PdSi (Pnma) | r2SCAN + defect scattering theory (remark: not checked against measurements; this defect holds the excess only above a site fraction of about 2e-02 at 400 °C) | residual resistivity per at.% of excess Si (dilute limit, with Si on Pd's site as the compensating defect) 32.2 μΩ cm
CaSi2 (R-3m) | PBEsol + defect scattering theory (remark: not checked against measurements; this defect holds the excess only above a site fraction of about 1e-03 at 400 °C; may not be converged with the cell's size) | residual resistivity per at.% of excess Si (dilute limit, with off-center Si on Ca's site as the compensating defect) 23.2 μΩ cm
Rh2Si (No. 62) | RPBE + defect scattering theory (remark: not checked against measurements; this defect holds the excess only below a site fraction of about 3e-06 at 400 °C) | residual resistivity per at.% of excess Si (dilute limit, with Rh vacancy as the compensating defect, at the 4c Rh site whose nearest neighbor is Si at 2.47 Å) 101 μΩ cm
ScSi (No. 63) | PBEsol + defect scattering theory (remark: not checked against measurements; this defect holds the excess only below a site fraction of about 5e-15 at 400 °C) | residual resistivity per at.% of excess Si (dilute limit, with Sc vacancy as the compensating defect) 79.8 μΩ cm
YSi (No. 63) | PBEsol + defect scattering theory (remark: not checked against measurements; this defect holds the excess only above a site fraction of about 2e-15 at 400 °C) | residual resistivity per at.% of excess Si (dilute limit, with off-center Si on Y's site as the compensating defect) 46.8 μΩ cm
CoSi (P213) | r2SCAN + defect scattering theory (remark: not checked against measurements; only the initial slope, as a whole at.% may add far less) | residual resistivity per at.% of excess Si (dilute limit, with Co vacancy as the compensating defect) 286 μΩ cm
Ni3Si (No. 221) | PBEsol + defect scattering theory (remark: not checked against measurements; may not be converged with the cell's size) | residual resistivity per at.% of excess Si (dilute limit, with Si on Ni's site as the compensating defect) 56.1 μΩ cm
LuSi (No. 63) | r2SCAN + defect scattering theory (remark: not checked against measurements; this defect holds the excess only above a site fraction of about 1e-10 at 400 °C) | residual resistivity per at.% of excess Si (dilute limit, with off-center Si on Lu's site as the compensating defect) 44.7 μΩ cm
Pt2Si (No. 139) | RPBE + defect scattering theory (remark: not checked against measurements; this defect holds the excess only below a site fraction of about 2e-02 at 400 °C; spin-orbit coupling would change it) | residual resistivity per at.% of excess Si (dilute limit, with Pt vacancy as the compensating defect) 20.9 μΩ cm
NiSi (No. 62) | r2SCAN + defect scattering theory (remark: not checked against measurements; this defect holds the excess only below a site fraction of about 1e-02 at 400 °C) | residual resistivity per at.% of excess Si (dilute limit, with Ni vacancy as the compensating defect) 22.4 μΩ cm
Pd2Si (No. 189) | PBEsol + defect scattering theory (remark: not checked against measurements; the crystal distorts easily, so it may depend on the cell; a host atom left its site as it relaxed; may depend on the cell's size; may not be converged with the cell's size) | residual resistivity per at.% of excess Si (dilute limit, with interstitial Si as the compensating defect) 60.9 μΩ cm
RhSi (P213) | PBEsol + defect scattering theory (remark: not checked against measurements; only the initial slope, as a whole at.% may add far less) | residual resistivity per at.% of excess Si (dilute limit, with Rh vacancy as the compensating defect) 190 μΩ cm
Hf2Si (No. 140) | PBEsol + defect scattering theory (remark: not checked against measurements) | residual resistivity per at.% of excess Si (dilute limit, with Si on Hf's site as the compensating defect) 25.4 μΩ cm